Re on Ga's site in wurtzite GaN (P63mc) (charge +2, spin 1, about C3v symmetry, nucleus: N with 4 Ga at 1.93 to 1.96 Å, 3.77 Å from the atom with the most spin, mean of 6 alike) was studied in r2SCAN on HSE06 geometries (remark: in a test radical the isotropic part was over 25% off the all-electron value), where its isotropic ¹⁴N hfcc equals 0.91 MHz and its dipolar hyperfine coupling T of ¹⁴N (A∥ = A_iso + 2T) equals 0.14 MHz.